Simulation summary

hexagonal CeMgTl (10-10) (P-62m), Ce termination above Tl; DFT (r2SCAN); surface formation energy: 1.08 J m-2
tetragonal K2AlF5 (1 0 1) (P4/mmm), half a plane of KF termination above 2 F; DFT (r2SCAN); surface formation energy: 0.41 J m-2
CsUZrTe5 (Pmma), (010) surface, ending in half a plane of Cs over 2 Te; r2SCAN+rVV10; surface formation energy: 0.25 J m-2
monoclinic Sr2InTaO6 (3 1 -1) (C2/m), O termination above O and O; DFT (r2SCAN); surface formation energy: 1.33 J m-2
orthorhombic NbCoAs (0 0 1) (Pnma), Nb termination above As; DFT (r2SCAN); surface formation energy: 2.07 J m-2
monoclinic HgCdO2 (3 1 -1) (C2/m), O termination above HgCd; DFT (r2SCAN); surface formation energy: 0.56 J m-2
orthorhombic SrCuO2 (1 1 1), O termination above Cu; DFT (r2SCAN); surface formation energy: 0.79 J m-2
SrZnO2 (Pnma), (102) surface, ending in SrO over Sr; DFT (r2SCAN); surface formation energy: 1.17 J m-2
C49 HfSi2 (0 0 1), half a plane of HfSi2 termination above HfSi2; DFT (r2SCAN); surface formation energy: 1.57 J m-2
monoclinic Ga4NbO8 (1 0 -1) (C2/m), O termination above Ga, O and Ga; DFT (r2SCAN); surface formation energy: 0.85 J m-2
hexagonal ZrIr3B4 (0001) (P6_3/m), half a plane of B termination above ZrIr3B3; DFT (r2SCAN); surface formation energy: 2.31 J m-2
rosiaite-type MnSb2O6 (10-11), O termination above O and Sb; r2SCAN+U; surface formation energy: 1.08 J m-2
BaZr2F10 (C2/c), (010) surface, ending in 2 F over BaF2; DFT (r2SCAN); surface formation energy: 0.36 J m-2
tetragonal VPt8 (1 0 0) (I4/mmm), Pt termination above 2 Pt; DFT (r2SCAN); surface formation energy: 2.20 J m-2
Y2RhSi2 (C2/m), (20-1) surface, ending in Y over YSi; DFT (r2SCAN); surface formation energy: 1.10 J m-2
Au2TiTe3 (C2/m), (010) surface, ending in Au2TiTe3 over Au2TiTe3; r2SCAN+rVV10; surface formation energy: 0.46 J m-2